Compound; Space group; System; Method; Remark; Result
chalcopyrite ZnGeAs2; -; at 0.5 GPa; vdW-DF2; -; "shear modulus (Hill average) 30.18 GPa; Young's modulus (Hill average) 74.70 GPa; elastic constant C11 75.52 GPa; elastic constant C12 33.05 GPa; elastic constant C13 33.68 GPa; elastic constant C33 75.16 GPa"
orthorhombic Zr4Ba4O11; Amm2; -; MACE-MPA-0 (machine-learned potential); doubtful; "shear modulus (Hill average) 71.61 GPa; Young's modulus (Hill average) 181.0 GPa; Poisson's ratio (Hill average) 0.264; longitudinal speed of sound in a polycrystal 6.156 km/s; transverse speed of sound in a polycrystal 3.487 km/s; elastic Debye temperature 456.5 K"
monoclinic AlSCl; P2_1/m; -; rev-vdW-DF2; -; "shear modulus (Hill average) 10.03 GPa; Young's modulus (Hill average) 24.98 GPa; Poisson's ratio (Hill average) 0.245"
tetragonal PbNi6Cr; P4/mmm; -; MACE-MPA-0 (machine-learned potential); -; "shear modulus (Hill average) 71.19 GPa; Young's modulus (Hill average) 186.3 GPa; elastic constant C11 248.2 GPa; elastic constant C12 123.2 GPa; elastic constant C13 127.1 GPa; elastic constant C33 213.7 GPa"
CdFe2O4; Imma; on the lattice of MgFe2O4; SevenNet-l3i5 (machine-learned potential); -; "shear modulus (Hill average) 39.42 GPa; Young's modulus (Hill average) 111.2 GPa; Poisson's ratio (Hill average) 0.410; longitudinal speed of sound in a polycrystal 6.443 km/s; transverse speed of sound in a polycrystal 2.517 km/s; elastic Debye temperature 382.1 K"
rhombohedral Na3NO3Se; R3c; -; DFT (PBEsol); -; "shear modulus (Hill average) 14.51 GPa; Young's modulus (Hill average) 38.27 GPa; elastic constant C11 42.47 GPa; elastic constant C12 25.97 GPa; elastic constant C13 28.55 GPa"
tetragonal Zn4O3S; I-42m; -; DFT (PBEsol); -; "shear modulus (Hill average) 37.30 GPa; Young's modulus (Hill average) 101.6 GPa; elastic constant C11 153.5 GPa; elastic constant C12 110.3 GPa; elastic constant C13 109.9 GPa"
cubic Sr3GeS; Pm-3m; -; MACE-MPA-0 (machine-learned potential); -; "shear modulus (Hill average) 15.69 GPa; Young's modulus (Hill average) 37.91 GPa; elastic constant C11 59.23 GPa; elastic constant C12 2.79 GPa; elastic constant C44 10.37 GPa; Poisson's ratio (Hill average) 0.208"
ZrRuFeGe; F-43m; -; DFT (PBEsol); -; "shear modulus (Hill average) 95.59 GPa; Young's modulus (Hill average) 249.9 GPa; elastic constant C11 359.4 GPa; elastic constant C12 144.3 GPa; elastic constant C44 88.37 GPa; Poisson's ratio (Hill average) 0.307"
monoclinic ThK4Se4; C2/m; -; r2SCAN meta-GGA; -; "shear modulus (Hill average) 9.60 GPa; Young's modulus (Hill average) 24.77 GPa; Poisson's ratio (Hill average) 0.290; longitudinal speed of sound in a polycrystal 3.050 km/s; transverse speed of sound in a polycrystal 1.659 km/s"
ZnHfF6; P-31c; -; SevenNet-0 (machine-learned potential); -; "shear modulus (Hill average) 26.59 GPa; Young's modulus (Hill average) 60.48 GPa; elastic constant C11 49.75 GPa; elastic constant C12 6.31 GPa; elastic constant C13 16.62 GPa; elastic constant C33 84.35 GPa"
K4CdZnSn2; C2/m; -; DFT (PBEsol); -; "shear modulus (Hill average) 8.86 GPa; Young's modulus (Hill average) 22.40 GPa; Poisson's ratio (Hill average) 0.264; longitudinal speed of sound in a polycrystal 2.858 km/s; transverse speed of sound in a polycrystal 1.619 km/s; elastic Debye temperature 163.7 K"
Cr5Re2; I4/mmm; -; PET-OMat-S (machine-learned potential); -; "shear modulus (Hill average) 110.9 GPa; Young's modulus (Hill average) 290.3 GPa; elastic constant C11 411.8 GPa; elastic constant C12 135.9 GPa; elastic constant C13 197.9 GPa; elastic constant C33 404.5 GPa"
monoclinic GaAgMg2Te3Se; Cm; -; SevenNet-0 (machine-learned potential); -; "shear modulus (Hill average) 12.18 GPa; Young's modulus (Hill average) 33.03 GPa; Poisson's ratio (Hill average) 0.356; longitudinal speed of sound in a polycrystal 3.450 km/s; transverse speed of sound in a polycrystal 1.631 km/s; elastic Debye temperature 173.6 K"
Pt3Ni3Mg2; Pmmm; on the lattice of Pt3Ni3Zn2; SevenNet-0 (machine-learned potential); -; "shear modulus (Hill average) 48.06 GPa; Young's modulus (Hill average) 132.9 GPa; Poisson's ratio (Hill average) 0.383; longitudinal speed of sound in a polycrystal 4.504 km/s; transverse speed of sound in a polycrystal 1.962 km/s; elastic Debye temperature 277.3 K"
monoclinic TiZr2HfN2; Pm; -; SevenNet-l3i5 (machine-learned potential); -; "shear modulus (Hill average) 32.31 GPa; Young's modulus (Hill average) 91.31 GPa; Poisson's ratio (Hill average) 0.413; longitudinal speed of sound in a polycrystal 5.245 km/s; transverse speed of sound in a polycrystal 2.017 km/s; elastic Debye temperature 274.8 K"